Simulation summary

NbO [Pm-3m], Zn substituting for Nb, 1 in 12 by DFT (r2SCAN) => near-Fermi-level density of states (DOS, window half-width ≈ 0.4 eV) 0.334 states/eV per atom
tetragonal RuAsO₄ [I4₁md], N incorporated on the O sublattice (N(O)) (next to 2 As and 1 Ru), 1 out of 16 by OFR2 (remark: doubtful: it includes the strain energy of another functional's geometry) => ΔE_sub 2.34 eV
tetragonal Ru₂Ni₃CuAl₆ [P4mm] by DFT (r2SCAN) => a 2.951 Å, lattice constant c 17.20 Å
rock-salt indium monoarsenide [Fm-3m], (110) face, 12.0 Å slab by DFT (PBEsol) => surface energy σ 0.64 J/m² [experiment: InAs (F-43m): surface energy = 0.43 J/m² (single crystal, (110) face, indentation)]
Ca4Zn2Cd2AsP3 [Pm] by DFT (PBEsol) => formation energy per atom -0.73 eV atom⁻¹
Ca2AsH [P4/nmm], (100) surface, 8.7 Å film by hybrid DFT (HSE06) => calculated Eg 1.97 eV
LaAlO3 [Imma], In substituting for Al, 1 in 12 by hybrid DFT (HSE06) => calculated maximum bandgap in the neighbourhood of the Fermi energy 5.295 eV, calculated occupied-unoccupied gap 5.295 eV [experiment: undoped LaAlO3 (amorphous): band gap = 5.6 eV]
trigonal MnPdPtO₆ [P312] by r²SCAN+rVV10 => electron effective mass 1.06 m₀
trigonal Hf₂Ti₃N₄ [P-3m1], C incorporated on the N sublattice (C(N)) (site 2 of 2), 1 out of 16 by SevenNet-0 (machine-learned potential) => ΔE_sub 1.42 eV
Sc2Pd2Ga [Immm], (001) surface, 11.5 Å film by optB88-vdW => near-Fermi-level density of states (DOS, window half-width ≈ 0.2 eV) 0.704 states/eV per atom
CrIr [P-6m2], (11-20) surface, 12.0 Å film by DFT (r2SCAN) (remark: doubtful: the cells may be in different spin or electronic states, so their differences needn't come from the stated change) => average nearest-neighbor distance ⟨dNN⟩ 2.483 Å, slab thickness d between the centres of the outermost atoms 10.56 Å, separation of the closest pair of atoms 2.328 Å
RhSi3As2 [P1], Pt substituting for Rh (site 2 of 2), 1 in 6 by r²SCAN+rVV10 (remark: doubtful: it includes the strain energy of another functional's geometry) => ΔE_sub 0.30 eV
orthorhombic FeCo₂B [Pnma], (010) face, 13.0 Å slab by hybrid DFT (HSE06) => magnetic moment per atom 1.54 μB per atom
tetragonal Ca₃MgO₄ [P4/mmm] by r²SCANh => calculated maximum bandgap in the neighbourhood of the Fermi energy 5.256 eV, calculated occupied-unoccupied gap 5.256 eV
monoclinic MgSnGe₂O₆ [C2/c], (001) face, 8.0 Å slab by DFT (PBEsol) => E_vac − E_CBM 3.93 eV
monoclinic SrTaF₇ [P2₁/m], (010) face, 10.8 Å slab by DFT (r2SCAN) => surface energy σ 0.32 J/m²